First-principles data

## C-type Lu2O3
r2SCAN results
theoretical E_g (direct): 4.031 eV
experimental value: band gap = 5.8 eV (cubic)